DFT results

ordered Cd0.2Zn0.8O (I-4m2) by SevenNet-0 (machine-learned potential) (remark: without LO-TO splitting) → highest optical phonon frequency at Γ 502 cm-1